{"compound": "monoclinic PtCuTe₄", "space_group": "P2/m", "method": "r2SCAN+rVV10", "reflectance (450 nm) [%]": 51, "reflectance (550 nm) [%]": 55, "reflectance (633 nm) [%]": 54, "reflectance (650 nm) [%]": 54}
{"compound": "monoclinic Ga₆Ir₅Ni", "space_group": "P2/m", "method": "r2SCAN", "reflectance (450 nm) [%]": 44, "reflectance (550 nm) [%]": 48, "reflectance (633 nm) [%]": 52, "reflectance (650 nm) [%]": 53}
{"compound": "BaMgZn2Ga", "space_group": "Imm2", "method": "r2SCAN", "reflectance (450 nm) [%]": 53, "reflectance (550 nm) [%]": 55, "reflectance (633 nm) [%]": 55, "reflectance (650 nm) [%]": 55}
{"compound": "rhombohedral AlCr₃Nb₂", "space_group": "R-3m", "method": "r2SCAN", "reflectance (450 nm) [%]": 57, "reflectance (550 nm) [%]": 61, "reflectance (633 nm) [%]": 61, "reflectance (650 nm) [%]": 61}
{"compound": "tetragonal Rh₂CaBaN₂", "space_group": "P-4m2", "method": "r2SCAN", "reflectance (450 nm) [%]": 44, "reflectance (550 nm) [%]": 37, "reflectance (633 nm) [%]": 52, "reflectance (650 nm) [%]": 53}
{"compound": "MgAg2Ga3", "space_group": "Cmmm", "method": "r2SCAN", "reflectance (450 nm) [%]": 77, "reflectance (550 nm) [%]": 84, "reflectance (633 nm) [%]": 86, "reflectance (650 nm) [%]": 87}
{"compound": "tetragonal AlPt₂SrSi", "space_group": "I-4m2", "method": "r2SCAN", "reflectance (450 nm) [%]": 59, "reflectance (550 nm) [%]": 64, "reflectance (633 nm) [%]": 73, "reflectance (650 nm) [%]": 73}
{"compound": "tetragonal Al₄Pt₃Y₂Si", "space_group": "P-4m2", "method": "r2SCAN", "reflectance (450 nm) [%]": 47, "reflectance (550 nm) [%]": 55, "reflectance (633 nm) [%]": 56, "reflectance (650 nm) [%]": 56}
{"compound": "NbPd8Zn2", "space_group": "C2/m", "method": "r2SCAN", "reflectance (450 nm) [%]": 64, "reflectance (550 nm) [%]": 65, "reflectance (633 nm) [%]": 63, "reflectance (650 nm) [%]": 63}
{"compound": "monoclinic W₂Ca₂N₅", "space_group": "C2/m", "method": "r2SCAN", "reflectance (450 nm) [%]": 24, "reflectance (550 nm) [%]": 23, "reflectance (633 nm) [%]": 27, "reflectance (650 nm) [%]": 27}
{"compound": "YAgGe2", "space_group": "P21/m", "method": "r2SCAN", "reflectance (450 nm) [%]": 55, "reflectance (550 nm) [%]": 56, "reflectance (633 nm) [%]": 53, "reflectance (650 nm) [%]": 52}
{"compound": "tetragonal In₄CuMg", "space_group": "I4/mcm", "method": "r2SCAN", "reflectance (450 nm) [%]": 83, "reflectance (550 nm) [%]": 83, "reflectance (633 nm) [%]": 82, "reflectance (650 nm) [%]": 82}